{"compound": "tetragonal AuK5I4", "space_group": "I4/mmm", "system": "neutral Li in an interstitial position, supercell size: 30 atoms", "method": "SCAN", "calculated widest gap near the Fermi level [eV]": 3.393, "calculated gap between filled and empty levels [eV]": 0.000}